Computed values

At the ωB97M-V//r2SCAN+rVV10 level, the reaction Ru(tmm)(CO)3 → Ru(tmm)(CO)2* + CO (Ru(tmm)(CO)3 = tricarbonyl(trimethylenemethane)ruthenium) at a full inhibitor layer of aniline (bound by aniline + OH* → C6H6N* + H2O; 4.5 per nm²) on amorphous Al₂O₃ with 7.2×10¹⁴ OH/cm² (1.11 nm² cell) (remark: not checked against measurements; a surface atom is drawn up, over an unknown barrier; from a constrained structure, not a true saddle; one patch of a glass that a learned potential made; the slab has a lower form) shows a transition-state energy relative to the separated reactants of 5.90 eV, an E_a from the adsorbed state of 6.43 eV and a transition-state energy difference between the inhibited and uninhibited surfaces (inhibited − uninhibited, each at its best site) of 5.20 eV.
At the r2SCAN on r2SCAN+rVV10 geometries level, the reaction Si-O + HF → Si-F + H-O of one molecule with one Si-O bond in Hf₂Si₂O₅N₂ (amorphous) (lowest found in a search over such bonds) (remark: barely checked against measurements; a learned potential made the glass; probably about 0.2 eV too low, to judge by coupled cluster on molecules; the search is unsure in glasses with a metal; the molecule may have easier ways to react; the attacked bond doesn't fully break) shows an E_TS (vs. free gas + empty glass) of -0.33 eV.
At the rev-vdW-DF2//r2SCAN+rVV10 level, the reaction [C6H13S]* + HfCp(NMe2)3 → NMe2* + [C6H13S]Hf(C5H5)(NMe2)2 (HfCp(NMe2)3 = (cyclopentadienyl)tris(dimethylamido)hafnium) at a full inhibitor layer of hexanethiol (bound by HexSH → C6H13S* + ½ H2; 6.1 per nm²), less one molecule per cell, on bare W(110) surface (1.48 nm² cell) (remark: not checked against measurements; from a constrained structure, not a true saddle; the reference layer relaxed to a lower form) shows a transition-state energy relative to the separated reactants of 7.01 eV and an E_a from the adsorbed state of 7.69 eV.
According to r2SCAN+rVV10, the reaction [C2H3O2]* + Hf(MeCp)2Me2 → Me* + [C2H3O2]Hf(MeCp)2Me (Hf(MeCp)2Me2 = dimethylbis(methylcyclopentadienyl)hafnium) at a full inhibitor layer of acetic acid (bound by AcOH + OH* → C2H3O2* + H2O; 3.4 per nm²), less one molecule per cell, on amorphous SiO₂ with 4.1×10¹⁴ OH/cm² (1.45 nm² cell) (remark: not checked against measurements; from a constrained structure, not a true saddle; one patch of a glass that a learned potential made; the slab has a lower form) has a transition-state energy relative to the separated reactants of 0.56 eV and an E_a from the adsorbed state of 1.35 eV.
According to r2SCAN+rVV10, the reaction O-H* + Hf(NMe2)4 → O-Hf(NMe2)3* + HNMe2 (Hf(NMe2)4 = tetrakis(dimethylamido)hafnium) on amorphous HfO₂ with 6.7×10¹⁴ OH/cm² (1.19 nm² cell) (remark: this method missed its lab check on barriers; a lower path may exist; one patch of a glass that a learned potential made) has a transition-state energy relative to the separated reactants of -2.05 eV.
According to HSE06-D3(BJ)//r2SCAN+rVV10, the reaction N-[C3H7Cl2Si]* + HfCl4 → N-HfCl3* + [C3H7Cl2Si]Cl at a full inhibitor layer of trichloro(propyl)silane (bound by Si(nPr)Cl3 + H* → SiC3H7Cl2* + HCl; 2.6 per nm²), less one molecule per cell, on a-Si₃N₄ surface bearing 4.3 NH₂ groups and 4.3 NH groups per nm² (1.16 nm² cell) (remark: not checked against measurements; an unconfirmed saddle; its edge-sharing tetrahedra may be unusually reactive; one patch of a glass that a learned potential made; the slab has a lower form) has a transition-state energy relative to the separated reactants of 0.66 eV and an E_a from the adsorbed state of 1.32 eV.
According to rev-vdW-DF2//r2SCAN+rVV10, the reaction Hf(OtBu)4 → C16H35HfO4* + H* (by C-H scission; Hf(OtBu)4 = tetrakis(tert-butoxo)hafnium) at a full inhibitor layer of 3-hexyne (bound by hexyne → C6H9* + ½ H2; 2.7 per nm²), less one molecule per cell, on bare Cu(111) (1.48 nm² cell) (remark: not checked against measurements; the inhibitors move aside, over an unknown barrier) has a transition-state energy relative to the separated reactants of 1.06 eV, an E_a from the adsorbed state of 1.93 eV, a transition-state energy difference between the inhibited and uninhibited surfaces (inhibited − uninhibited, each at its best site) of 0.59 eV and an energy change of reaction from isolated reactants to adsorbed products of 0.22 eV.
At the rev-vdW-DF2//r2SCAN+rVV10 level, the reaction HfCl4 → HfCl3* + Cl* at a full inhibitor layer of aniline (bound by aniline → C6H6N* + ½ H2; 1.9 per nm²), less one molecule per cell, on bare Ru(0001) surface (1.57 nm² cell) (remark: not checked against measurements) shows a transition-state energy relative to the separated reactants of -2.35 eV, an E_a from the adsorbed state of 0.59 eV, a transition-state energy difference between the inhibited and uninhibited surfaces (inhibited − uninhibited, each at its best site) of -0.02 eV and an energy change of reaction from isolated reactants to adsorbed products of -2.49 eV.